{"formula": "BaMg2Bi2", "sg": "P-3m1", "xc": "r²SCAN+rVV10, quasi-harmonic to first order", "r²SCAN orientation-averaged coefficient of linear thermal expansion at 300 K [ppm/K]": 13.5, "r²SCAN mean coefficient of linear thermal expansion (CLTE) between 300 and 1000 K [ppm/K]": 13.9, "mode-averaged Grüneisen parameter at 300 K calculated with the r²SCAN functional": 1.25, "r2SCAN thermal pressure coefficient at 300 K [MPa/K]": 1.47}
{"formula": "YZrFe4", "sg": "F-43m", "xc": "r²SCAN, quasi-harmonic to first order", "r²SCAN orientation-averaged coefficient of linear thermal expansion at 300 K [ppm/K]": 9.3, "r²SCAN mean coefficient of linear thermal expansion (CLTE) between 300 and 1000 K [ppm/K]": 9.8, "mode-averaged Grüneisen parameter at 300 K calculated with the r²SCAN functional": 1.32, "r2SCAN thermal pressure coefficient at 300 K [MPa/K]": 3.26}
{"formula": "YTi4N6", "sg": "Cmcm", "xc": "r²SCAN, quasi-harmonic to first order", "r²SCAN orientation-averaged coefficient of linear thermal expansion at 300 K [ppm/K]": 7.6, "r²SCAN mean coefficient of linear thermal expansion (CLTE) between 300 and 1000 K [ppm/K]": 8.95, "mode-averaged Grüneisen parameter at 300 K calculated with the r²SCAN functional": 1.80, "r2SCAN thermal pressure coefficient at 300 K [MPa/K]": 5.21}
{"formula": "InSCl", "sg": "P21/c", "xc": "r²SCAN+rVV10, quasi-harmonic to first order", "r²SCAN orientation-averaged coefficient of linear thermal expansion at 300 K [ppm/K]": 22.0, "mode-averaged Grüneisen parameter at 300 K calculated with the r²SCAN functional": 0.86, "r2SCAN thermal pressure coefficient at 300 K [MPa/K]": 1.34}
{"formula": "zincblende aluminum monophosphide", "sg": "F-43m", "experiment": "linear thermal expansion coefficient = 4.5 10⁻⁶/K (300 K)", "xc": "r²SCAN, quasi-harmonic to first order", "r²SCAN orientation-averaged coefficient of linear thermal expansion at 300 K [ppm/K]": 3.5, "r²SCAN mean coefficient of linear thermal expansion (CLTE) between 300 and 1000 K [ppm/K]": 4.5, "mode-averaged Grüneisen parameter at 300 K calculated with the r²SCAN functional": 0.56, "r2SCAN thermal pressure coefficient at 300 K [MPa/K]": 0.93, "linear thermal expansion coefficient along the a axis at 300 K (r2SCAN) [ppm/K]": 3.5, "α_b (300 K, r2SCAN) [ppm/K]": 3.5}
{"formula": "B20 cobalt monosilicide", "sg": "P213", "experiment": "linear thermal expansion coefficient = 11.1 10⁻⁶/K (293 to 1073 K)", "xc": "r²SCAN, quasi-harmonic to first order", "r²SCAN orientation-averaged coefficient of linear thermal expansion at 300 K [ppm/K]": 8.66, "r²SCAN mean coefficient of linear thermal expansion (CLTE) between 300 and 1000 K [ppm/K]": 9.8, "mode-averaged Grüneisen parameter at 300 K calculated with the r²SCAN functional": 1.86, "r2SCAN thermal pressure coefficient at 300 K [MPa/K]": 6.20}
{"formula": "Sc5O7", "sg": "C2/m", "xc": "r²SCAN, quasi-harmonic to first order", "r²SCAN orientation-averaged coefficient of linear thermal expansion at 300 K [ppm/K]": 8.8, "r²SCAN mean coefficient of linear thermal expansion (CLTE) between 300 and 1000 K [ppm/K]": 10.5, "mode-averaged Grüneisen parameter at 300 K calculated with the r²SCAN functional": 1.68, "r2SCAN thermal pressure coefficient at 300 K [MPa/K]": 4.94}
{"formula": "Sc4Ir2Pd", "sg": "R-3m", "xc": "r²SCAN, quasi-harmonic to first order", "r²SCAN orientation-averaged coefficient of linear thermal expansion at 300 K [ppm/K]": 9.3, "r²SCAN mean coefficient of linear thermal expansion (CLTE) between 300 and 1000 K [ppm/K]": 9.8, "mode-averaged Grüneisen parameter at 300 K calculated with the r²SCAN functional": 1.67, "r2SCAN thermal pressure coefficient at 300 K [MPa/K]": 3.51}
{"formula": "LuScO2", "sg": "R-3m", "xc": "r²SCAN, quasi-harmonic to first order", "r²SCAN orientation-averaged coefficient of linear thermal expansion at 300 K [ppm/K]": 6.6, "r²SCAN mean coefficient of linear thermal expansion (CLTE) between 300 and 1000 K [ppm/K]": 7.7, "mode-averaged Grüneisen parameter at 300 K calculated with the r²SCAN functional": 1.13, "r2SCAN thermal pressure coefficient at 300 K [MPa/K]": 2.46}
{"formula": "A15 trimolybdenum silicide", "sg": "Pm-3n", "experiment": "linear thermal expansion coefficient = 7.11 10⁻⁶/K (cubic)", "xc": "r²SCAN, quasi-harmonic to first order", "r²SCAN orientation-averaged coefficient of linear thermal expansion at 300 K [ppm/K]": 5.8, "r²SCAN mean coefficient of linear thermal expansion (CLTE) between 300 and 1000 K [ppm/K]": 6.3, "mode-averaged Grüneisen parameter at 300 K calculated with the r²SCAN functional": 1.75, "r2SCAN thermal pressure coefficient at 300 K [MPa/K]": 4.53}
{"formula": "Ruddlesden-Popper dibarium stannate", "sg": "I4/mmm", "xc": "r²SCAN, quasi-harmonic to first order", "r²SCAN orientation-averaged coefficient of linear thermal expansion at 300 K [ppm/K]": 10.3, "r²SCAN mean coefficient of linear thermal expansion (CLTE) between 300 and 1000 K [ppm/K]": 11.3, "mode-averaged Grüneisen parameter at 300 K calculated with the r²SCAN functional": 1.55, "r2SCAN thermal pressure coefficient at 300 K [MPa/K]": 3.30}
{"formula": "GaSiP", "sg": "Imm2", "xc": "r²SCAN+rVV10, quasi-harmonic to first order", "r²SCAN orientation-averaged coefficient of linear thermal expansion at 300 K [ppm/K]": 4.2, "r²SCAN mean coefficient of linear thermal expansion (CLTE) between 300 and 1000 K [ppm/K]": 5.2, "mode-averaged Grüneisen parameter at 300 K calculated with the r²SCAN functional": 0.65, "r2SCAN thermal pressure coefficient at 300 K [MPa/K]": 1.13}
{"formula": "Zr2Co2Ga", "sg": "Immm", "xc": "r²SCAN, quasi-harmonic to first order", "r²SCAN orientation-averaged coefficient of linear thermal expansion at 300 K [ppm/K]": 9.32, "r²SCAN mean coefficient of linear thermal expansion (CLTE) between 300 and 1000 K [ppm/K]": 9.7, "mode-averaged Grüneisen parameter at 300 K calculated with the r²SCAN functional": 1.56, "r2SCAN thermal pressure coefficient at 300 K [MPa/K]": 3.88}
{"formula": "Ti3Nb3Sn2", "sg": "R32", "xc": "r²SCAN, quasi-harmonic to first order", "r²SCAN orientation-averaged coefficient of linear thermal expansion at 300 K [ppm/K]": 8.1, "r²SCAN mean coefficient of linear thermal expansion (CLTE) between 300 and 1000 K [ppm/K]": 8.4, "mode-averaged Grüneisen parameter at 300 K calculated with the r²SCAN functional": 1.53, "r2SCAN thermal pressure coefficient at 300 K [MPa/K]": 3.41}
{"formula": "HfTa3C2", "sg": "P-3m1", "xc": "r²SCAN, quasi-harmonic to first order", "r²SCAN orientation-averaged coefficient of linear thermal expansion at 300 K [ppm/K]": 4.6, "r²SCAN mean coefficient of linear thermal expansion (CLTE) between 300 and 1000 K [ppm/K]": 5.13, "mode-averaged Grüneisen parameter at 300 K calculated with the r²SCAN functional": 1.34, "r2SCAN thermal pressure coefficient at 300 K [MPa/K]": 3.15}
{"formula": "La2Cu2Al", "sg": "C2/c", "xc": "r²SCAN, quasi-harmonic to first order", "r²SCAN orientation-averaged coefficient of linear thermal expansion at 300 K [ppm/K]": 12.3, "r²SCAN mean coefficient of linear thermal expansion (CLTE) between 300 and 1000 K [ppm/K]": 12.7, "mode-averaged Grüneisen parameter at 300 K calculated with the r²SCAN functional": 1.25, "r2SCAN thermal pressure coefficient at 300 K [MPa/K]": 2.27}
{"formula": "Y3InN2", "sg": "P63/mmc", "xc": "r²SCAN, quasi-harmonic to first order", "r²SCAN orientation-averaged coefficient of linear thermal expansion at 300 K [ppm/K]": 8.9, "r²SCAN mean coefficient of linear thermal expansion (CLTE) between 300 and 1000 K [ppm/K]": 9.7, "mode-averaged Grüneisen parameter at 300 K calculated with the r²SCAN functional": 1.44, "r2SCAN thermal pressure coefficient at 300 K [MPa/K]": 2.80}
{"formula": "MgS", "sg": "F-43m", "experiment": "MgS (cubic, Fm-3m): linear thermal expansion coefficient = 14.6 10⁻⁶/K", "xc": "r²SCAN+rVV10, quasi-harmonic to first order", "r²SCAN orientation-averaged coefficient of linear thermal expansion at 300 K [ppm/K]": 5.1, "r²SCAN mean coefficient of linear thermal expansion (CLTE) between 300 and 1000 K [ppm/K]": 6.3, "mode-averaged Grüneisen parameter at 300 K calculated with the r²SCAN functional": 0.58, "r2SCAN thermal pressure coefficient at 300 K [MPa/K]": 0.92}
{"formula": "ErMn2Si2", "sg": "I4/mmm", "xc": "r²SCAN, quasi-harmonic to first order", "r²SCAN orientation-averaged coefficient of linear thermal expansion at 300 K [ppm/K]": 9.2, "r²SCAN mean coefficient of linear thermal expansion (CLTE) between 300 and 1000 K [ppm/K]": 10.1, "mode-averaged Grüneisen parameter at 300 K calculated with the r²SCAN functional": 1.50, "r2SCAN thermal pressure coefficient at 300 K [MPa/K]": 3.57}
{"formula": "Cr4GaAlC2", "sg": "P-6m2", "xc": "r²SCAN, quasi-harmonic to first order", "r²SCAN orientation-averaged coefficient of linear thermal expansion at 300 K [ppm/K]": 10.2, "r²SCAN mean coefficient of linear thermal expansion (CLTE) between 300 and 1000 K [ppm/K]": 11.96, "mode-averaged Grüneisen parameter at 300 K calculated with the r²SCAN functional": 1.60, "r2SCAN thermal pressure coefficient at 300 K [MPa/K]": 4.71}
{"formula": "V6MnGa", "sg": "Pm-3", "xc": "r²SCAN, quasi-harmonic to first order", "r²SCAN orientation-averaged coefficient of linear thermal expansion at 300 K [ppm/K]": 8.08, "r²SCAN mean coefficient of linear thermal expansion (CLTE) between 300 and 1000 K [ppm/K]": 8.7, "mode-averaged Grüneisen parameter at 300 K calculated with the r²SCAN functional": 1.35, "r2SCAN thermal pressure coefficient at 300 K [MPa/K]": 3.92}
{"formula": "CaZn2N2", "sg": "P-3m1", "xc": "r²SCAN, quasi-harmonic to first order", "r²SCAN orientation-averaged coefficient of linear thermal expansion at 300 K [ppm/K]": 11.7, "r²SCAN mean coefficient of linear thermal expansion (CLTE) between 300 and 1000 K [ppm/K]": 13.1, "mode-averaged Grüneisen parameter at 300 K calculated with the r²SCAN functional": 1.63, "r2SCAN thermal pressure coefficient at 300 K [MPa/K]": 4.57, "linear thermal expansion coefficient along the a axis at 300 K (r2SCAN) [ppm/K]": 8.9, "α_b (300 K, r2SCAN) [ppm/K]": 8.9}
{"formula": "δ-NiIn", "sg": "Pm-3m", "xc": "r²SCAN, quasi-harmonic to first order", "r²SCAN orientation-averaged coefficient of linear thermal expansion at 300 K [ppm/K]": 17.9, "mode-averaged Grüneisen parameter at 300 K calculated with the r²SCAN functional": 2.68, "r2SCAN thermal pressure coefficient at 300 K [MPa/K]": 7.15}
{"formula": "Hf4GeSi3", "sg": "P21/m", "xc": "r²SCAN, quasi-harmonic to first order", "r²SCAN orientation-averaged coefficient of linear thermal expansion at 300 K [ppm/K]": 8.0, "r²SCAN mean coefficient of linear thermal expansion (CLTE) between 300 and 1000 K [ppm/K]": 8.61, "mode-averaged Grüneisen parameter at 300 K calculated with the r²SCAN functional": 1.66, "r2SCAN thermal pressure coefficient at 300 K [MPa/K]": 3.62}